Simulation summary

TiMo4Al [C2/m]; LDA; electronic density of states near the Fermi level (within about 0.2 eV) 0.822 states/eV per atom
Re₃Si [Fm3̄m, no. 225]; AM05+SOC; electronic density of states near the Fermi level (within about 0.2 eV) 0.787 states/eV per atom
Hf2TiSSe5 [P3m1]; LDA; electronic density of states near the Fermi level (within about 0.2 eV) 0.122 states/eV per atom
Ge₃Te₄ [R3̄m, no. 166], under 2 GPa; rev-vdW-DF2 (remark: doubtful); electronic density of states near the Fermi level (within about 0.2 eV) 0.536 states/eV per atom